DFT results

[DFT (r2SCAN)] F-43m AlP host with zinc incorporated at 3.12% of the aluminum lattice positions (7.6×10²⁰ cm⁻³), periodic array of neutral dopants, at the undoped r2SCAN lattice, no spin-orbit coupling (remark: not checked against measurements): Fermi velocity relative to that of the undoped band, corrected for supercell zone folding = 0.98, retained spectral weight (unfolded band, Fermi surface) = 80 %, projection of the band onto Zn atoms at the Fermi surface = 4.9 %, fraction of the band on the replaced host atom prior to doping, at the Fermi surface = 0.5 %
[LAK on r2SCAN geometries] a-In-Zn-O (cation ratio In:Zn = 2:1), O atom (bonded to 3 In and 1 Zn at 1.94 to 2.35 Å) (the lower in coupling of 2 such), defect-free, quenched sample 3 (remark: such values missed their lab check; a learned potential made the glass): electric quadrupole coupling constant C_Q of the O-17 nucleus = 0.55 MHz
[r2SCAN+rVV10] hydroxylated monoclinic ZrO2(001), with 7.5 bridging OH per nm², Hf atom (in C6H16HfN2; bonded to 2 N, and to 3 O of the surface) of the adsorbed product of the step O-H* + O-Hf(NEtMe)3* → (O)2Hf(NEtMe)2* + HNEtMe (earlier: Hf(NEtMe)4 binds at O-H and loses NEtMe as HNEtMe), coverage 0.93 per nm² (remark: the product may have lower forms): minimum Hf–N bond length = 2.04 Å, largest bond length d(Hf–N) = 2.22 Å, smallest r(Hf–O) to a substrate atom = 1.98 Å, longest adsorbate–surface Hf–O bond = 2.04 Å, vertical position with respect to the top non-H surface atom prior to adsorption = 0.9 Å
[HSE06 at r2SCAN's lattice] 3C-SiC in F-43m, no. 216, B–O complex (B_C–O_C), 3C polytype, charge +1, Cs symmetry, local vibrational mode: the only one, mainly a stretch of Si-B (remark: may lie within the host's longitudinal optical band): vibrational frequency in the harmonic approximation = 979 1/cm
[RPBE at r2SCAN's lattice] HfSiO4 in I41/amd, no. 141, B–La complex (B_Si–La_Hf), charge -1, Cs symmetry: average distance between the defect B atom and 4 neighboring O atoms = 1.477 Å
[r2SCAN+rVV10] bare wurtzite ZnO(10-10), etch step *OH + *OH → *O + H2O(g) (H2O forming from OH and a neighbouring OH; once the site has reacted with 2 HF), 1.34 nm² cell (remark: the initial surface may have a lower form): ZPVE correction to the barrier height = -0.14 eV, ZPVE correction to the reaction energy with the products desorbed and separated = -0.12 eV
[optB88-vdW//rev-vdW-DF2] cyclo[CH2CH2CH2CH2CH2CH2CHCH]* on Ir(100) (remark: the same calculation in rev-vdW-DF2 missed its lab check on binding energies): adsorption Gibbs free energy ΔG_ads(T, p) at T = 200 °C and p = 10 Pa, harmonic approximation = -0.67 eV, adsorption Gibbs free energy ΔG_ads(T, p) at T = 300 °C and p = 10 Pa, harmonic approximation = -0.38 eV, adsorption Gibbs free energy ΔG_ads(T, p) at T = 400 °C and p = 10 Pa, harmonic approximation = -0.10 eV
[r2SCAN molecular dynamics] MoS2, Mo primary knock-on atom (PKA), 2H polytype, bonded to 6 S, 150-atom cell at 0 K, at r2SCAN+rVV10's lattice, kicked about 3° off [10-10], 65° from pointing at a bonded neighbour, on a line that passes 1.4 Å from the Mo atom 2.8 Å ahead: highest kinetic energy reached by any atom except the primary knock-on atom after a recoil of 29.7 eV = 5.9 eV, highest kinetic energy reached by any atom except the primary knock-on atom after a recoil of 35.7 eV = 6.8 eV, highest kinetic energy reached by any atom except the primary knock-on atom after a recoil of 42.8 eV = 7.1 eV, highest kinetic energy reached by any atom except the primary knock-on atom after a recoil of 46.9 eV = 7.3 eV, highest kinetic energy reached by any atom except the primary knock-on atom after a recoil of 51.4 eV = 7.6 eV
[RPBE//rev-vdW-DF2] decomposition of surface-bound CH3OH to surface-bound CH2OH and H on Rh(211) with 2.8 coadsorbed CH2CHCH2 per nm², 1.07 nm² cell (remark: any barrier to entering the layer is left out): ETS relative to the gas-phase reactant = 1.16 eV
[PBEsol ΔSCF on r2SCAN+rVV10 geometries] Cl–Si(100)(2×1) with one Si–Cl bond per dimer atom, Zn atom (in CH3Zn; bonded to C, and to Cl of the surface) of reacted ZnMe2 (split into CH3ClZn (with Cl from the slab, with no bond to the surface) and CH3 (on Si)), coverage 0.85 per nm² (remark: its lab check passed, but had no case like this; its calibration, in a metal, may not carry over; other products may be lower): EB(Zn 2p3/2) (adsorbate-free surface E_vac = 0, calibrated to one experimental line) = 1028.39 eV
[PBEsol on HSE06 geometries] MgO in Fm-3m, no. 225, Hf atom occupying a Mg lattice site (Hf_Mg), charge +1, spin 1/2, about D4h symmetry, nucleus: O with 1 Hf at 2.08 Å and 5 Mg at 2.14 to 2.17 Å, 2.08 Å from the atom with the most spin, mean of 2 alike (remark: not a gapped ground state in this method): isotropic hyperfine interaction with the oxygen-17 nucleus = -11.3 MHz, ¹⁷O anisotropic hfi parameter (A∥ − a)/2 = -0.54 MHz, nuclear quadrupole coupling constant of ¹⁷O = 0.75 MHz, net unpaired spin inside the atomic Voronoi polyhedron = 0.006 electrons
[ωB97X-D3(BJ)] gas-phase protonolysis TS for Nb(CH3O)5 + N2H4 → Nb(NH2NH)(CH3O)4 + CH3OH, singlet path: length of the breaking Nb–O bond = 2.29 Å, Nb-O Mayer bond order (breaking bond) = 0.46, length of the breaking H–N bond = 1.38 Å, H-N Mayer bond order (breaking bond) = 0.34, forming Nb–N bond length = 2.18 Å, Mayer bond order of the incipient Nb···N bond = 0.75